compound & space group & system & theory & remark & result \\
\hline
H_i in low-density a-InGaZnO$_{4}$ (ρ = 5.53 g/cm³) & - & averaged over sites & HSE06 + transition-state theory with r2SCAN prefactors & a learned potential made the glass; not checked against measurements; only 10 of 32 sites gave a value; in r2SCAN it would probably ionise first at some sites; a larger cell would probably lower r2SCAN's barrier at some sites & log10 of the lowest-barrier hop's rate per second (charge -1, from H on metal to a hydroxyl, at 100 °C) -0.3; log10 of the lowest-barrier hop's rate per second (charge -1, from H on metal to a hydroxyl, at 250 °C) 3.6; log10 of the lowest-barrier hop's rate per second (charge -1, from H on metal to a hydroxyl, at 400 °C) 5.8 \\
diamond cubic silicon & Fd-3m, cubic & interstitial Cd (Cd$_{i}$), charge +1, spin 1/2, about Td symmetry, nucleus: Si with 4 Si at 2.35 to 2.46 Å and 1 Cd at 2.80 Å, 2.8 Å from the atom with the most spin, mean of 6 alike & PBEsol on HSE06 geometries & this charge is never the stable one; probably depends on the cell's size; the isotropic part lacks core polarization & isotropic ²⁹Si hyperfine coupling a -19.1 MHz; axial ²⁹Si hyperfine coupling b (A∥ = a + 2b) 0.19 MHz \\
brookite TiO2 with 1 Al for Ti and 1 P for Ti in 16 formula units & - & most stable arrangement identified, cell fully relaxed at 0 GPa & DFT-PBEsol & the same calculation in r2SCAN+rVV10 missed its lab check; the rutile cell can't hold a distortion that may lower it; these methods wrongly put other TiO2 phases below rutile; the brookite cell's phonons weren't tested & energy relative to the rutile phase -28.2 meV per formula unit \\
zinc-blende indium antimonide & - & interstitial Cu (Cu$_{i}$) & DFT-HSE06 & - & distance from the Cu atom to its nearest neighbour, Sb (charge +1) 2.68 Å \\